Computed values

HfO2(001) (monoclinic, hydroxylated, bridging OH at 7.6 nm⁻²), O atom (bonded to C) of intact adsorbed CO, at a coverage of 0.95/nm²; r2SCAN on r2SCAN+rVV10 geometries (remark: less sure, as electrons probably drifted into a level that the hole pulls down); Bader atomic charge q(O) in the core-hole final state, hole charge counted: -0.65 e; core-hole-induced increase in the adsorbate's Bader electron count (overestimates CT): 0.49